{"compound": "LaMnSi(1 0 0) surface", "space_group": "P4/nmm, No. 129", "system": "10.0 Å film", "method": "revPBE", "remark": "doubtful: it includes the strain energy of another functional's geometry", "specific surface energy [J m-2]": 1.2}
{"compound": "Li₆CdTl₅", "space_group": "P3m1, No. 156", "method": "WC", "density of states within about 0.4 eV of the Fermi energy [states/eV per atom]": 0.353}
{"compound": "Cd₂Mg₃ZnO₆", "space_group": "Cm, No. 8", "method": "RPBE", "calculated bandgap [eV]": 1.3}
{"compound": "WRu(11-20) surface", "space_group": "R-3m, No. 166", "system": "6.9 Å film", "method": "r2SCAN+SOC", "vacuum work function [eV]": 4.3}